Simulation summary

Within DFT-PBEsol, KAs4O6I in P6/mmm is found to have a shear modulus (Hill average) of 16.51 GPa, a Young's modulus (Hill average) of 43.21 GPa, an elastic constant C11 of 144.2 GPa, an elastic constant C12 of 52.53 GPa and an elastic constant C13 of 8.50 GPa.
Within SevenNet-0 (machine-learned potential), BaSrAg2Se3 in Cm is found to have a shear modulus (Hill average) of 13.37 GPa, a Young's modulus (Hill average) of 35.75 GPa, a highest zone-centre vibration of the computed cell of 150.4 cm⁻¹, an energy of mixing from Ba2Ag2Se3 and Sr2Ag2Se3 in the C2/m structure of 7.073 meV/atom, a Poisson's ratio (Hill average) of 0.337 and a longitudinal speed of sound in a polycrystal of 3.069 km/s.